Calculated properties

| Compound | Space group | Method | Result |
|---|---|---|---|
| FeBe4Si | F-43m | r²SCAN | theoretical bandgap 0.87 eV |
| C11H10CrO3 | P21/m | r2SCAN+rVV10 | per-atom electron population of the occupied O(2p) states 4.5; DOS-weighted average of E − E_VBM over occupied O 2p states -6.00 eV |
| Cs3CaNp3S8 | R-3m | r2SCAN+rVV10 | average Bader charge of Cs 0.81 e; average Bader charge of Ca 1.51 e; average Bader charge of Np 2.01 e; average Bader charge of S -1.24 e |
| RbSeO2Cl | P21/m | r²SCAN | Vzz at the Rb nucleus -1.38 ×10²¹ V/m²; quadrupole asymmetry parameter for rubidium 0.04; abs(CQ) for Rb 4.46 MHz; highest NQR transition frequency for Rb 2.23 MHz; Vzz at the Se nucleus -33.8 ×10²¹ V/m²; quadrupole asymmetry parameter for selenium 0.69 |
| RuCuZn6 | Cmmm | r²SCAN | B0 130 GPa |
| CeIrSn | P-62m | r²SCAN | net magnetization 0.00 Bohr magnetons per atom |
| SrPtSnGe2 | I4mm | r²SCAN | elastic constant C11 114 GPa; elastic constant C12 65.8 GPa; elastic constant C13 65.9 GPa; elastic constant C33 121 GPa; elastic constant C44 29.3 GPa; elastic constant C66 29.1 GPa |
| Rb3BP2 | C2/c | r2SCAN+rVV10 | electron effective mass m* 0.63 m0 |